Calculated properties

When one CO2 molecule on free-standing monolayer h-BN with a triangular nine-atom hole (six B and three N) whose 9 rim atoms each carry one H (at the TS for diffusion through the layer) is calculated with r²SCAN+rVV10, the harmonic wavenumber of the guest with the sheet held still (highest mode) is 2408 cm-1, the harmonic wavenumber of the guest with the sheet held still (2nd highest mode) is 1348 cm-1, the harmonic wavenumber of the guest with the sheet held still (3rd highest mode) is 643 cm-1 and the harmonic wavenumber of the guest with the sheet held still (4th highest mode) is 616 cm-1.
When an isolated NH3 molecule on unsupported graphene with a V10 pore (two fused hexagons removed) terminated by 8 H atoms, one per edge atom (at the TS for diffusion through the layer) is calculated with r²SCAN+rVV10 (remark: within the noise), the harmonic wavenumber of the guest with the sheet held still (11th highest mode) is 91 cm-1.